| Compound | Symmetry | System | Theory | Remark | Surface energy per unit area [J/m²] |
|---|---|---|---|---|---|
| MgAg6Sn | Pmm2 | (211) surface | r2SCAN | - | 0.85 |
| Nb2MoB2 | P4/mbm | (111) surface | r2SCAN | - | 3.45 |
| monoclinic Ba₃Bi₂NbO₉ (312̄) | C2/m | - | r²SCAN+rVV10 | - | 0.84 |
| cubic TaNb₁₂In₃ (210) | Fm3̄ | - | r2SCAN | - | 2.21 |
| tetragonal Ag₂CdSnTe₄ (211) | I4̄2m | - | r2SCAN | - | 0.32 |
| cubic Ag₆HgBr₈ (210) | Fm3̄m | - | r2SCAN | - | 0.20 |
| tetragonal MgCdZn₂S₄ (103) | I4̄ | - | r2SCAN | - | 0.74 |
| hexagonal Ti₅Ga₃B (213̄0) | P6₃/mcm | - | r2SCAN | - | 2.11 |
| tetragonal SrCdSi₂P₄ (101) | I4̄ | - | r2SCAN | perhaps lowered by a distortion | 0.57 |
| orthorhombic ZnAlPS (010) | Pmn2₁ | - | r2SCAN | - | 0.47 |
| rutile ruthenium oxide (210) | - | - | r2SCAN | - | 1.60 |
| cubic Cs₂KMoF₆ (331) | Fm3̄m | - | r²SCAN+U | may be polar | 0.45 |